Ir(CH<sub>2</sub>CHCH<sub>2</sub>)(CO)<sub>3</sub>* + H* → Ir(CO)<sub>3</sub>* + CH<sub>3</sub>CHCH<sub>2</sub>* step on the (111) surface of Ir / harmonic transition-state theory on r2SCAN+rVV10//rev-vdW-DF2 (remark: the same calculation in rev-vdW-DF2 missed its lab check on barriers; a bond is so stretched that an adsorbate may be little more than its pieces; a ligand is bound by another atom than usual; the saddle is only one stage's, and another may be higher; a lower path, on which other bonds change too, may exist; the barrier may be far too high, as the path may not begin at the reactant's lowest pose; DFT didn't follow the whole path) / log10 of the forward rate constant in s⁻¹ at 200 °C, per site at unit coverages -7.1 / log10 of the forward rate constant in s⁻¹ at 300 °C, per site at unit coverages -3.2 / log10 of the forward rate constant in s⁻¹ at 400 °C, per site at unit coverages -0.4
one Cu atom on a substrate-free 1H-WS<sub>2</sub> single layer with an isolated S vacancy in the upper atomic plane of S, landing site for approach from below / r2SCAN+rVV10 (remark: this method missed its lab check) / out-of-plane position relative to the sheet centre plane -2.71 angstrom
Cu<sub>2</sub>O(100) with 5.6×10¹⁴ cm⁻² bridging OH (copper native oxide model), reaction O-H* + Hf(NMe2)4 → O-Hf(NMe2)3* + HNMe2 (Hf(NMe2)4 = tetrakis(dimethylamido)hafnium) at a full inhibitor layer of acetylacetone (enol) (bound by Hacac + OH* → C5H7O2* + H2O; 2.8 per nm²), slab cell with a surface area of 1.43 nm² / r2SCAN+rVV10 / transition-state Bader charge of the reacting O atom -1.27 e / transition-state Bader charge of the reacting H atom 0.54 e / transition-state Bader charge of the reacting Hf atom 2.50 e / transition-state Bader charge of the reacting N atom -1.24 e
Al<sub>3</sub>Zr (zirconium trialuminide) (Pm-3m, cubic), vacant Zr site / RPBE (remark: the same calculation in r2SCAN missed its lab check on diffusion in compounds) / E<sub>m</sub> 3.17 eV / Q (formation plus migration), stoichiometric crystal at 300 °C 3.75 eV
breakup of the free negative ion BrCN⁻ into CN⁻ and Br fragments, parent molecule: cyanogen bromide / ωB97M-V//ωB97X-D3(BJ) (remark: not checked against measurements) / fragmentation energy at 0 K 1.14 eV
amorphous In-Ga-Zn-O (In:Ga:Zn = 1:3:2), O atom (bonded to 2 In, 1 Ga and 1 Zn; 3.49 Å from the defect) at an O vacancy holding one H (charge +1; as H on metal; the missing O was bonded to 1 In, 1 Ga and 1 Zn; nearest metals Zn at 1.8 Å, In at 2.2 Å, Ga at 2.7 Å, Zn at 3.3 Å and Zn at 3.7 Å) / LAK on r2SCAN geometries (remark: such values missed their lab check; a learned potential made the glass) / C_Q(¹⁷O) -2.97 MHz
neutral P atom interacting with a neutral Ru atom in vacuum, lowest electronic state found, relative to the separated-atom limit / scalar-relativistic ωB97M-V (remark: not checked against measurements) / interatomic potential energy U(r) at r = 1.8 Å -2.305 eV / interatomic potential energy U(r) at r = 2 Å -2.981 eV
bare Ru(0001), reaction TiCl3* → TiCl2* + Cl* (further dissociation; following TiCl4 → TiCl3* + Cl*; the grafted Ti is bonded to three Ru of the surface), 1.01 nm² cell / RPBE//r2SCAN+rVV10 (remark: not checked against measurements; a higher saddle may lie on the way; the saddle covers only a later part of the step) / barrier height with respect to the start of the path 0.07 eV / energy barrier of the reverse step 0.22 eV / overall energy barrier (largest rise from any state to a later one) 0.12 eV
cleavage of the Hf(CF<sub>3</sub>)Cl<sub>2</sub>–Cl bond in gas-phase Hf(CF<sub>3</sub>)Cl<sub>3</sub> / ωB97M-V//ωB97X-D3(BJ) (remark: not checked against measurements) / bond strength (BDE, 0 K) 5.41 eV
transition state of the gas-phase ligand exchange Ni(CH2CHCH2)Cp + BH3 → NiHCp + BH2CH2CHCH2, singlet channel, step 1 out of 2 / ωB97X-D3(BJ) / imag. freq. (abs. value) 290 cm-1 / Ni–B distance for the extra bond between the two reactants 2.48 angstrom / Ni-B Mayer bond order (extra bond between the reactants) 0.21 / Σq_Hirshfeld (atoms of reactant 1) 0.26 e / magnitude of the net spin population on the first reactant's atoms 0.03
O vacancy near the interface of SiO<sub>2</sub> deposited on the polar faces of GaN, 0.7 Å into the amorphous SiO2 from interface 1, the Ga face, (0001), of GaN against SiO2, at a site bonded to 2 Ga + 1 Si, Fermi level at the VBM of GaN, against O2 molecules / HISS (remark: one site in one model; not checked against measurements) / formation energy, charge state +2 0.47 eV / formation energy, charge state +1 2.98 eV / formation energy, charge state 0 4.93 eV / formation energy, charge state -1 8.80 eV
electron-impact cracking of OsOF<sub>2</sub> gas to OsOF⁺ + F + 2e⁻ / CCSD(T)//ωB97X-D3(BJ) (remark: not checked against measurements; some of this molecule's thresholds have a large triples correction; a ground state's spin is unsure) / thermodynamic energy threshold E<sub>thr</sub> at 0 K 14.30 eV